According to LAK + Boltzmann transport with a constant mean free path, K2SnBi [Pbcm] (r2SCAN structure, axes c < a < b) (remark: the same calculation in r2SCAN missed its lab check; without dispersion, so weakly bound layers or chains may lie too far apart; so anisotropic that a polycrystal's value can lie far from the mean) has a 295 K Hall concentration (unsigned, from the mean Hall coefficient) of 0.0437 ×10²² cm⁻³. According to LAK + Boltzmann transport with a constant mean free path, TlPdY [P-62m, No. 189] (at the r2SCAN equilibrium geometry) (remark: the same calculation in r2SCAN missed its lab check; so anisotropic that a polycrystal's value can lie far from the mean) has a 295 K Hall concentration (unsigned, from the mean Hall coefficient) of 1.78 ×10²² cm⁻³ and a μ_H/λ at 295 K (mean free path λ in nm) of 1.79 cm²/(V s). According to r2SCAN with spin–orbit coupling + Boltzmann transport with a constant mean free path, δ-TaN [Fm-3m] (r2SCAN structure) (remark: the same calculation in r2SCAN missed its lab check; the lattice has imaginary phonons at 295 K in one or more functionals) has a 295 K Hall concentration (unsigned, from the mean Hall coefficient) of 15.7 ×10²² cm⁻³ and a μ_H/λ at 295 K (mean free path λ in nm) of 0.810 cm²/(V s). According to PBEsol + Boltzmann transport with a constant mean free path, Sr2Pd [Pnma] (r2SCAN structure, axes b < a < c) (remark: the same calculation in r2SCAN missed its lab check) has a 295 K Hall concentration (unsigned, from the mean Hall coefficient) of 0.492 ×10²² cm⁻³ and a μ_H/λ at 295 K (mean free path λ in nm) of 3.04 cm²/(V s). At the r2SCAN + Boltzmann transport with a constant mean free path level, CuCa [P2_1/m, No. 11] (r²SCAN geometry, b < a < c setting) (remark: this method missed its lab check; so anisotropic that a polycrystal's value can lie far from the mean) shows a 295 K Hall concentration (unsigned, from the mean Hall coefficient) of 1.58 ×10²² cm⁻³ and a μ_H/λ at 295 K (mean free path λ in nm) of 2.12 cm²/(V s). At the LAK + Boltzmann transport with a constant mean free path level, LuOs2Si2 [I4/mmm] (r2SCAN structure) (remark: the same calculation in r2SCAN missed its lab check) shows a 295 K Hall concentration (unsigned, from the mean Hall coefficient) of 3.16 ×10²² cm⁻³ and a μ_H/λ at 295 K (mean free path λ in nm) of 1.67 cm²/(V s). According to LAK + Boltzmann transport with a constant mean free path, SnPd2Lu [Fm-3m, No. 225] (at the r2SCAN equilibrium geometry) (remark: the same calculation in r2SCAN missed its lab check) has a 295 K Hall concentration (unsigned, from the mean Hall coefficient) of 1.79 ×10²² cm⁻³ and a μ_H/λ at 295 K (mean free path λ in nm) of 2.52 cm²/(V s). At the PBEsol + Boltzmann transport with a constant mean free path level, Sn5Li13 [P-3m1, No. 164] (at the r2SCAN equilibrium geometry) (remark: the same calculation in r2SCAN missed its lab check; so anisotropic that a polycrystal's value can lie far from the mean) shows a 295 K Hall concentration (unsigned, from the mean Hall coefficient) of 1.54 ×10²² cm⁻³ and a μ_H/λ at 295 K (mean free path λ in nm) of 1.59 cm²/(V s).